Relaxed structures from a DFT study of Fe on Al's site at the Al core of the 30° Shockley partial in AlAs (F-43m)

They can include metastable forms and reference structures, such as a clean host or a free molecule. Learned potentials proposed many of the starting structures, and made any amorphous part.

The defect in the dipole's cell (Al287As288Fe, charge +2, net moment 5 μB), relaxed in r2SCAN:
576
Lattice="21.4726 -19.6914 0.9582 20.3661 19.6914 -0.876 0 0 16.0645" pbc="T T T"
As 12.512 9.414 -0.371
Al 14.847 10.229 -0.259
Al 28.767 10.24 -0.314
As 17.217 6.144 -0.2
As 24.184 6.136 -0.162
Al 19.54 6.955 -0.165
Al 26.488 6.961 -0.214
As 19.512 9.412 -0.188
As 26.462 9.412 -0.229
Al 21.832 10.226 -0.181
As 14.872 12.699 -0.247
As 21.833 12.685 -0.155
Al 17.207 13.511 -0.17
Al 24.147 13.501 -0.182
As 21.942 2.857 -0.075
Al 17.286 3.689 -0.129
Al 24.245 3.681 -0.093
As 17.268 15.976 -0.098
As 24.169 15.959 -0.112
Al 19.605 16.809 -0.065
Al 15.241 0.418 0.046
As 12.996 -0.458 0.129
As 19.765 -0.413 0.06
As 26.712 -0.423 0.077
Al 22.072 0.403 0.051
Al 19.902 -2.868 0.174
Al 13.017 -2.92 0.28
Al 26.897 -2.878 0.254
As 29.336 -6.964 0.397
As 31.68 -3.616 0.402
Al 10.744 -6.303 0.461
Al 31.662 -6.11 0.49
As 10.779 -3.893 0.467
As 8.402 -7.012 0.589
Al 6.102 -2.9 0.704
Al 34.037 -2.852 0.793
As 6.148 -0.428 0.842
Al 3.909 0.445 0.943
As 41.252 -0.416 1.03
As 34.238 -0.385 1.13
Al 38.952 0.421 1.071
As 4.237 2.887 1.196
Al 6.598 3.685 1.268
Al 34.572 3.779 1.449
As 6.653 6.145 1.373
As 34.591 6.217 1.498
Al 9 6.927 1.558
Al 11.345 10.251 1.616
As 11.441 2.819 1.666
As 32.253 3.051 1.671
As 13.707 6.138 1.714
Al 29.942 7.029 1.671
As 29.937 9.467 1.681
As 9.596 -0.612 1.752
Al 13.764 3.679 1.79
As 27.656 6.158 1.79
Al 16.037 6.955 1.793
Al 23.02 6.953 1.845
As 16.02 9.417 1.761
As 22.991 9.409 1.825
Al 18.348 10.23 1.816
Al 25.303 10.225 1.787
As 18.362 12.693 1.84
As 25.297 12.679 1.811
As 18.459 2.864 1.904
As 25.411 2.862 1.923
Al 20.774 3.68 1.921
Al 27.698 3.705 1.857
As 20.706 6.136 1.852
Al 20.687 13.511 1.861
As 20.737 15.973 1.936
Al 23.059 16.806 1.922
Al 21.08 -15.981 2.148
As 16.311 -0.411 2.109
As 23.246 -0.423 2.072
As 30.113 -0.426 2.065
Al 11.787 0.405 2.055
Al 18.614 0.412 2.069
Al 25.539 0.409 2.061
Al 32.256 0.676 2.087
As 18.758 -16.812 2.177
As 21.144 -13.523 2.235
Al 23.47 -12.706 2.249
As 21.078 -3.69 2.191
Al 16.441 -2.867 2.214
Al 23.392 -2.877 2.202
Al 16.538 -12.674 2.293
As 16.533 -10.224 2.325
As 23.491 -10.245 2.282
Al 18.849 -9.413 2.281
Al 25.819 -9.435 2.33
As 18.823 -6.958 2.269
As 25.811 -6.972 2.307
Al 14.182 -6.158 2.348
Al 21.139 -6.146 2.256
As 14.142 -3.701 2.308
As 28.098 -3.692 2.298
Al 28.138 -6.159 2.38
Al 9.563 -3.013 2.392
Al 30.424 -2.867 2.352
As 30.494 -10.285 2.475
Al 11.893 -9.438 2.46
As 11.881 -6.994 2.493
As 32.837 -6.957 2.524
Al 7.239 -6.204 2.61
Al 35.181 -6.172 2.712
As 7.253 -3.755 2.662
Al 7.498 0.415 2.73
As 35.238 -3.703 2.781
Al 37.596 -2.892 2.878
As 2.833 -0.421 2.956
Al 0.544 0.424 2.999
As 37.815 -0.432 3.07
Al 35.545 0.416 3.114
As 7.819 2.824 3.262
As 35.684 2.878 3.412
Al 33.437 7.015 3.528
Al 10.189 3.588 3.608
As 10.181 6.072 3.595
As 12.512 9.412 3.647
Al 31.104 3.852 3.69
As 31.105 6.272 3.67
Al 12.511 6.934 3.7
Al 28.775 10.254 3.705
As 14.944 2.858 3.838
As 17.211 6.136 3.817
Al 26.493 6.97 3.801
As 19.512 9.412 3.828
As 26.469 9.423 3.787
Al 14.847 10.227 3.759
Al 21.833 10.23 3.835
As 14.869 12.696 3.773
Al 24.161 13.513 3.834
As 21.948 2.86 3.942
As 28.867 2.881 3.862
Al 17.275 3.678 3.892
Al 24.249 3.686 3.923
As 24.189 6.14 3.855
Al 19.535 6.952 3.852
As 21.843 12.692 3.86
Al 17.204 13.506 3.85
As 17.26 15.97 3.929
As 24.214 15.977 3.902
Al 19.594 16.803 3.956
As 22.222 -16.809 4.15
As 19.8 -0.416 4.075
As 26.689 -0.427 4.096
Al 15.086 0.411 4.083
Al 22.096 0.407 4.071
Al 28.961 0.422 4.061
Al 17.626 -15.974 4.202
Al 24.555 -15.982 4.168
As 17.61 -3.691 4.219
As 24.575 -3.697 4.231
Al 19.915 -2.871 4.192
As 12.749 -0.426 4.192
As 17.675 -13.516 4.285
As 24.626 -13.523 4.26
Al 19.993 -12.695 4.252
Al 26.961 -12.712 4.329
As 20.003 -10.237 4.286
Al 15.379 -9.417 4.345
Al 22.325 -9.423 4.287
As 15.355 -6.967 4.34
As 22.307 -6.964 4.272
Al 24.63 -6.157 4.301
Al 17.665 -6.146 4.279
Al 12.958 -2.879 4.301
Al 26.893 -2.88 4.274
As 13.07 -10.242 4.435
As 26.993 -10.246 4.351
As 29.34 -6.958 4.411
As 31.698 -3.615 4.41
Al 29.328 -9.438 4.459
Al 10.688 -6.141 4.486
Al 31.67 -6.113 4.502
As 10.644 -3.652 4.498
As 8.394 -6.988 4.608
Al 6.173 -2.898 4.715
Al 34.071 -2.885 4.786
As 6.431 -0.432 4.809
Al 4.09 0.415 4.929
As 34.379 -0.434 5.116
As 41.217 -0.423 5.065
Al 38.935 0.425 5.113
Al 32.236 0.678 5.078
As 4.265 2.871 5.202
Al 6.615 3.675 5.267
Al 34.591 3.782 5.44
As 6.662 6.139 5.377
As 34.597 6.219 5.515
Al 9.004 6.928 5.567
Al 11.345 10.253 5.631
As 11.397 2.789 5.707
As 32.285 3.025 5.652
As 13.695 6.119 5.734
Al 29.945 7.024 5.699
As 29.938 9.462 5.701
Al 13.74 3.654 5.816
As 27.657 6.159 5.805
Al 16.029 6.944 5.81
As 16.017 9.408 5.778
As 22.988 9.408 5.841
Al 18.346 10.225 5.832
Al 25.3 10.222 5.804
As 25.291 12.675 5.832
As 18.463 2.864 5.917
As 25.412 2.861 5.94
Al 20.776 3.682 5.936
Al 27.698 3.707 5.859
As 20.706 6.137 5.867
Al 23.019 6.953 5.86
As 18.364 12.688 5.856
Al 20.689 13.509 5.875
As 20.743 15.971 5.946
Al 23.064 16.81 5.925
As 16.328 -0.418 6.063
As 23.252 -0.421 6.103
As 30.256 -0.379 6.053
Al 18.624 0.412 6.054
Al 25.547 0.409 6.093
As 18.754 -16.809 6.196
Al 21.077 -15.976 6.168
As 21.081 -3.688 6.215
Al 16.44 -2.873 6.214
Al 23.396 -2.876 6.223
As 21.142 -13.518 6.252
Al 16.544 -12.671 6.309
Al 23.467 -12.696 6.267
As 16.535 -10.222 6.346
As 23.493 -10.237 6.298
Al 18.851 -9.411 6.301
Al 25.822 -9.428 6.348
As 18.824 -6.956 6.291
As 25.819 -6.963 6.323
Al 14.186 -6.164 6.348
Al 21.141 -6.145 6.275
As 14.142 -3.71 6.285
As 28.12 -3.677 6.309
Al 11.658 0.391 6.274
Al 11.894 -9.444 6.443
As 11.883 -7.002 6.439
Al 28.148 -6.148 6.395
Al 30.446 -2.837 6.35
As 30.496 -10.283 6.489
As 32.837 -6.955 6.541
Al 7.233 -6.213 6.639
Al 9.536 -3.009 6.631
Al 35.18 -6.172 6.733
As 7.23 -3.768 6.717
As 35.233 -3.699 6.809
Al 37.589 -2.886 6.902
As 2.867 -0.414 6.905
Al 0.573 0.425 6.977
Al 7.365 0.44 6.953
As 37.769 -0.42 7.107
Al 35.499 0.472 7.157
As 9.539 -0.604 7.254
As 7.78 2.859 7.299
As 35.676 2.911 7.432
Al 33.436 7.025 7.542
Al 10.166 3.607 7.638
As 10.173 6.086 7.613
Al 31.111 3.775 7.685
As 31.124 6.215 7.68
Al 12.507 6.938 7.716
As 12.512 9.415 7.662
Al 28.766 10.241 7.722
As 17.216 6.144 7.833
Al 26.487 6.961 7.818
As 19.511 9.413 7.845
As 26.462 9.412 7.803
Al 14.848 10.226 7.774
As 14.873 12.694 7.789
As 14.967 2.86 7.851
As 28.858 2.894 7.876
Al 17.285 3.69 7.904
Al 24.246 3.683 7.939
As 24.183 6.137 7.871
Al 19.538 6.955 7.868
Al 21.83 10.227 7.852
As 21.832 12.686 7.879
Al 17.208 13.508 7.864
Al 24.146 13.502 7.852
As 17.271 15.973 7.941
As 24.168 15.96 7.922
Al 29.046 0.458 8.036
As 21.943 2.858 7.958
Al 19.609 16.807 7.97
As 19.767 -0.412 8.095
As 26.764 -0.417 8.102
Al 15.239 0.419 8.079
Al 22.074 0.404 8.09
As 22.231 -16.808 8.16
Al 17.632 -15.968 8.223
Al 24.565 -15.983 8.173
As 17.593 -3.685 8.236
As 24.59 -3.689 8.246
Al 19.903 -2.867 8.208
As 12.995 -0.459 8.161
As 17.677 -13.512 8.303
As 24.63 -13.523 8.268
Al 19.996 -12.692 8.27
Al 26.967 -12.721 8.339
As 20.009 -10.235 8.303
Al 22.33 -9.42 8.305
As 22.315 -6.961 8.288
Al 24.638 -6.15 8.317
Al 17.654 -6.141 8.296
Al 13.016 -2.921 8.313
Al 26.912 -2.875 8.287
As 26.995 -10.252 8.365
Al 15.369 -9.412 8.362
As 15.34 -6.959 8.359
As 29.338 -6.959 8.428
As 31.686 -3.612 8.427
As 13.051 -10.219 8.451
Al 29.329 -9.441 8.475
Al 10.743 -6.303 8.493
Al 31.666 -6.111 8.52
As 10.778 -3.893 8.499
As 8.401 -7.011 8.623
Al 6.101 -2.899 8.737
Al 34.051 -2.888 8.813
As 6.147 -0.427 8.876
Al 3.909 0.446 8.977
As 34.311 -0.417 9.129
As 41.267 -0.419 9.067
Al 38.975 0.425 9.114
As 4.236 2.887 9.229
Al 6.598 3.685 9.3
As 6.653 6.145 9.405
Al 34.6 3.788 9.48
As 34.595 6.222 9.53
Al 8.999 6.928 9.59
Al 11.344 10.252 9.648
As 11.441 2.819 9.699
As 32.278 3.048 9.709
As 13.706 6.139 9.746
Al 29.95 7.015 9.7
As 29.94 9.455 9.71
As 9.595 -0.612 9.785
Al 32.288 0.664 9.815
Al 13.763 3.679 9.822
As 27.659 6.157 9.819
Al 16.037 6.956 9.827
As 16.019 9.418 9.797
Al 25.302 10.225 9.82
As 25.297 12.679 9.843
As 18.458 2.864 9.936
Al 27.698 3.706 9.891
As 20.705 6.137 9.885
Al 23.019 6.954 9.878
As 22.99 9.409 9.858
Al 18.347 10.23 9.85
As 18.361 12.693 9.876
Al 20.686 13.511 9.896
As 25.414 2.86 9.952
Al 20.773 3.681 9.953
As 20.736 15.973 9.973
Al 23.058 16.806 9.956
As 16.31 -0.412 10.141
As 23.27 -0.419 10.101
As 30.177 -0.414 10.119
Al 11.786 0.405 10.088
Al 18.613 0.412 10.101
Al 25.571 0.408 10.091
As 18.763 -16.808 10.212
Al 21.085 -15.978 10.182
As 21.084 -3.687 10.223
Al 16.44 -2.867 10.246
Al 23.399 -2.874 10.234
As 21.147 -13.52 10.268
Al 16.544 -12.671 10.326
Al 23.472 -12.703 10.282
As 23.494 -10.242 10.314
Al 18.852 -9.411 10.314
As 18.826 -6.956 10.301
As 25.816 -6.966 10.339
Al 21.142 -6.144 10.288
As 14.141 -3.702 10.34
As 28.114 -3.683 10.331
As 16.535 -10.222 10.357
Al 25.822 -9.431 10.362
Al 14.182 -6.159 10.38
Al 28.144 -6.154 10.414
Al 9.563 -3.013 10.425
Al 30.448 -2.874 10.393
As 30.494 -10.284 10.507
Al 11.894 -9.441 10.491
As 11.881 -6.997 10.524
As 32.834 -6.955 10.558
Al 7.238 -6.204 10.643
Al 35.18 -6.176 10.747
As 7.253 -3.754 10.695
As 35.235 -3.707 10.818
Al 7.498 0.416 10.763
Al 37.59 -2.89 10.912
As 2.833 -0.421 10.992
Al 0.543 0.424 11.041
As 37.809 -0.427 11.096
Al 35.547 0.445 11.159
As 7.819 2.824 11.294
As 35.685 2.898 11.457
Al 10.189 3.589 11.64
As 10.181 6.073 11.627
Al 33.438 7.013 11.564
Al 31.099 3.821 11.748
As 31.112 6.248 11.696
Al 12.51 6.935 11.732
As 12.511 9.413 11.679
Al 28.777 10.249 11.734
As 17.21 6.136 11.85
Al 26.494 6.969 11.833
As 26.47 9.421 11.818
Al 14.845 10.231 11.794
As 14.865 12.701 11.811
As 14.944 2.858 11.87
As 28.858 2.885 11.897
Al 17.275 3.678 11.924
As 24.19 6.139 11.885
Al 19.535 6.952 11.884
As 19.512 9.412 11.861
Al 21.833 10.23 11.868
As 21.843 12.692 11.893
Al 17.2 13.51 11.884
Al 24.161 13.513 11.866
As 24.215 15.977 11.935
As 21.949 2.86 11.971
Al 24.25 3.684 11.953
As 17.252 15.975 11.965
Al 19.588 16.804 11.991
As 19.804 -0.416 12.102
As 26.73 -0.419 12.124
Al 15.085 0.411 12.115
Al 22.101 0.407 12.095
Al 29.015 0.439 12.131
As 22.221 -16.808 12.186
Al 17.632 -15.968 12.24
Al 24.555 -15.982 12.202
Al 19.917 -2.87 12.222
As 12.748 -0.426 12.224
As 17.678 -13.511 12.32
As 24.626 -13.523 12.293
Al 19.996 -12.692 12.285
As 20.005 -10.234 12.319
Al 22.327 -9.421 12.319
As 22.309 -6.962 12.304
Al 24.633 -6.154 12.333
Al 17.665 -6.146 12.311
As 17.611 -3.691 12.25
As 24.582 -3.693 12.262
Al 12.958 -2.88 12.333
Al 26.902 -2.875 12.309
Al 26.96 -12.713 12.362
As 26.992 -10.247 12.383
Al 15.379 -9.418 12.378
As 15.356 -6.968 12.372
As 29.337 -6.961 12.445
As 13.07 -10.243 12.466
Al 29.327 -9.439 12.492
Al 10.688 -6.142 12.517
Al 31.665 -6.11 12.539
As 10.645 -3.654 12.53
As 31.692 -3.616 12.459
As 8.395 -6.992 12.638
Al 6.173 -2.897 12.748
Al 34.063 -2.866 12.818
As 6.431 -0.432 12.842
Al 4.09 0.414 12.963
As 34.316 -0.415 13.079
As 41.201 -0.421 13.101
Al 38.912 0.423 13.156
As 4.266 2.87 13.235
Al 6.615 3.674 13.299
As 6.662 6.139 13.409
Fe 32.249 0.673 13.538
Al 34.574 3.795 13.493
As 34.599 6.231 13.552
Al 9.004 6.928 13.6
As 11.397 2.789 13.74
As 32.274 3.047 13.708
Al 29.949 7.018 13.727
As 29.939 9.458 13.728
Al 11.344 10.254 13.664
Al 13.741 3.654 13.848
As 13.695 6.12 13.766
As 27.657 6.16 13.836
Al 16.029 6.945 13.842
As 16.017 9.409 13.81
Al 25.301 10.221 13.835
As 18.464 2.864 13.948
Al 27.693 3.708 13.901
As 20.707 6.136 13.899
Al 23.021 6.952 13.891
As 22.989 9.407 13.873
Al 18.346 10.226 13.864
As 18.363 12.689 13.887
As 25.292 12.673 13.864
Al 20.688 13.51 13.907
As 25.409 2.86 13.97
Al 20.777 3.681 13.966
As 20.742 15.972 13.978
Al 23.063 16.81 13.957
As 16.329 -0.418 14.093
As 23.252 -0.422 14.126
As 30.199 -0.404 14.144
Al 18.625 0.411 14.083
Al 25.548 0.406 14.112
As 18.75 -16.811 14.234
Al 21.073 -15.978 14.203
As 21.081 -3.688 14.245
Al 16.44 -2.873 14.245
As 21.14 -13.52 14.286
Al 16.545 -12.666 14.344
Al 23.465 -12.699 14.3
As 23.489 -10.24 14.331
Al 18.852 -9.41 14.333
As 18.824 -6.955 14.323
Al 21.141 -6.145 14.307
As 14.142 -3.71 14.317
As 28.104 -3.694 14.346
Al 23.395 -2.877 14.252
Al 11.659 0.391 14.306
As 16.536 -10.218 14.379
Al 25.818 -9.433 14.381
As 25.811 -6.97 14.356
Al 14.186 -6.164 14.38
Al 28.139 -6.159 14.43
Al 30.424 -2.844 14.402
As 30.495 -10.284 14.521
Al 11.894 -9.445 14.475
As 11.883 -7.002 14.471
As 32.833 -6.954 14.576
Al 7.234 -6.215 14.669
As 7.231 -3.77 14.748
Al 9.537 -3.009 14.662
Al 35.172 -6.157 14.768
As 35.216 -3.682 14.849
Al 37.572 -2.874 14.935
As 2.862 -0.414 14.937
Al 0.566 0.423 15.009
Al 7.367 0.44 14.985
As 37.711 -0.408 15.14
Al 35.41 0.462 15.176
As 9.54 -0.604 15.286
As 7.78 2.859 15.331
As 35.661 2.902 15.47
As 10.173 6.086 15.645
Al 33.429 7.027 15.579
Al 10.166 3.607 15.67
Al 31.102 3.792 15.724
As 31.113 6.232 15.722
Al 12.507 6.938 15.748
As 14.968 2.86 15.883
As 28.85 2.89 15.91
Al 28.988 0.444 16.076
As 22.23 -16.81 16.192
Al 24.564 -15.984 16.206
Al 17.614 -15.974 16.258
As 17.673 -13.516 16.337
As 24.629 -13.525 16.3
Al 19.991 -12.696 16.303
As 20.005 -10.238 16.336
Al 22.326 -9.424 16.337
As 22.309 -6.965 16.321
Al 24.631 -6.156 16.349
Al 17.654 -6.141 16.329
As 17.592 -3.685 16.268
As 24.578 -3.696 16.279
Al 26.966 -12.723 16.372
As 26.994 -10.255 16.397
Al 15.368 -9.411 16.395
As 15.34 -6.958 16.391
As 13.05 -10.217 16.485
Al 29.327 -9.443 16.507
